First-principles data

At the DFT (r2SCAN) level, the neutral Zn vacancy in ordered Mg0.5Zn0.5Te in #115 (zinc-rich environment) shows a defect formation energy of 3.2 eV.
According to r2SCAN+rVV10, the neutral Te vacancy in In4SnTe7 in #31 (tellurium-rich environment) has a defect formation energy of 1.1 eV.
At the DFT (r2SCAN) level, the neutral Al vacancy in Fe9Al15O32 in #12 (aluminum-rich environment) shows a defect formation energy of 3.7 eV.
According to r2SCAN+U, the neutral Ni vacancy in Mg3Ni3MnO8 in #166 (nickel-rich environment) has a defect formation energy of 4.5 eV.
At the r2SCAN+rVV10 level, the neutral Se vacancy in BaB2Se6 in #64 (selenium-rich environment) shows a defect formation energy of 1.3 eV.
At the DFT (r2SCAN) level, the neutral N vacancy in CaGaN in #129 (nitrogen-rich environment) shows a defect formation energy of 1.4 eV.
According to r2SCAN+rVV10, the neutral Ag vacancy in AgMg2GaS4 in #121 (silver-rich environment) has a defect formation energy of 1.6 eV.
According to r2SCAN+rVV10, the neutral Zn vacancy in Ba2Ag5Zn5 in #38 (zinc-rich environment) has a defect formation energy of 0.9 eV.
At the r2SCAN+U level, the neutral Mn vacancy in ilmenite-type MgMnO3 (manganese-rich environment) shows a defect formation energy of 10.9 eV.
At the DFT (r2SCAN) level, the neutral Al vacancy in Ba3Al2P4 in #62 (aluminum-rich environment) shows a defect formation energy of 4.0 eV.
According to DFT (r2SCAN), the neutral Pd vacancy in Gd3Pd2In3 in #189 (palladium-rich environment) has a defect formation energy of 1.9 eV.
According to DFT (r2SCAN), the neutral N vacancy in Hf12TiN7 in #148 (nitrogen-rich environment) has a defect formation energy of 3.6 eV.
At the DFT (r2SCAN) level, the neutral O vacancy in La2Th2Ir6O19 in #5 (oxygen-rich environment) shows a defect formation energy of 2.5 eV.
According to DFT (r2SCAN), a neutral O vacancy in KNdPdO3 in C2/m (O-rich) has a defect formation energy of 3.0 eV.
According to DFT (r2SCAN), the neutral Au vacancy in NaAuIn2 in #63 (gold-rich environment) has a defect formation energy of 1.4 eV.
According to r2SCAN+U, the neutral Mn vacancy in CaMn2F6 in #136 (manganese-rich environment) has a defect formation energy of 5.5 eV.
According to r2SCAN+U, a neutral Ti vacancy in FeTi2O5 in Cmcm (Ti-rich) has a defect formation energy of 7.3 eV.
According to DFT (r2SCAN), the neutral Cu vacancy in gruzdevite (Cu6Hg3Sb4S12) (copper-rich environment) has a defect formation energy of 0.6 eV.
According to r2SCAN+rVV10, the neutral Te vacancy in BiGeTe3 in #162 (tellurium-rich environment) has a defect formation energy of 1.2 eV.
According to r2SCAN+rVV10, the neutral Mg vacancy in Mg3Ga2Se6 in #5 (magnesium-rich environment) has a defect formation energy of 4.6 eV.
At the DFT (r2SCAN) level, the neutral Sb vacancy in NdPdSb in #194 (antimony-rich environment) shows a defect formation energy of 3.4 eV.
At the r2SCAN+rVV10 level, a neutral S vacancy in Cd3ZnS4 in P-43m (S-rich) shows a defect formation energy of 2.7 eV.
According to r2SCAN+rVV10, the neutral Sn vacancy in Sr3Ag2Sn3 in #63 (tin-rich environment) has a defect formation energy of 1.6 eV.
At the r2SCAN+rVV10 level, the neutral N vacancy in Ca3AsN in #62 (nitrogen-rich environment) shows a defect formation energy of 3.8 eV.